Computed values

monoclinic Ag2Mn2Fe(PO4)3 (C2, monoclinic) by r2SCAN+U → hole mass mh at 13 degrees from [10−1] 3.6 m0, hole mass mh at 23 degrees from [101] 11 m0, hole effective mass along the b axis 37 m0
Ba2OsOF6 (Cc) by r2SCAN meta-GGA → hole mass parallel to the c-axis 1.4 m0
monoclinic CsRbNa2Cl4 (P2/m, monoclinic) by r2SCAN+rVV10 → hole mass mh at 2 degrees from [101] 1.3 m0, hole effective mass along the b axis 5.5 m0, hole mass mh at 5 degrees from [10−1] 16 m0
triclinic MgTiSiO5 (P1, triclinic) by r2SCAN meta-GGA → mh at 10° to the (100) plane normal 1.7 m0, hole mass mh at 14 degrees from [011] 3.7 m0, hole mass mh at 6 degrees from [01−1] 9.9 m0
rhombohedral TlAg2MoCl6 (R-3, rhombohedral) by r2SCAN+U+rVV10 → ab-plane hole mass 4.9 m0, hole mass parallel to the c-axis 11 m0
orthorhombic Rb2NbI2Cl4 (Fmmm, orthorhombic) by r2SCAN+rVV10 → hole effective mass along the b axis 8.7 m0, hole mass parallel to the c-axis 11 m0
CsLiCl2 (P4/nmm) by r2SCAN+rVV10 → ab-plane hole mass 0.83 m0
tetragonal RbNdTe4 (P4/nbm, tetragonal) by r2SCAN+rVV10 → ab-plane hole mass 0.27 m0, hole mass parallel to the c-axis 28 m0